First-principles data

1. reaction cyclo[CH2CH2CH2CHCHCH]* → chd* + H* on Mo/Si-terminated tetragonal MoSi2(110), chd: 1,3-cyclohexadiene: rev-vdW-DF2 (remark: this method missed its lab check) activation energy from the adsorbed reactant 0.42 eV